## MgFeTi<sub>4</sub>O<sub>10</sub>(100) surface in Amm2
r2SCAN results
ionization potential: 3.86 eV

## Rb<sub>2</sub>In<sub>2</sub>As<sub>2</sub>O(001) surface in C2/m
r2SCAN+rVV10 results
ionization potential: 3.56 eV

## CdSe(10-12) surface in P6<sub>2</sub>22
r2SCAN+rVV10 results
ionization potential: 5.95 eV
observed: CdSe (wurtzite, P63mc): ionisation energy = 6.62 eV (photothreshold)

## Bi<sub>4</sub>O<sub>5</sub>I<sub>2</sub>(100) surface in P2<sub>1</sub>/c
r2SCAN+rVV10 results
ionization potential: 6.81 eV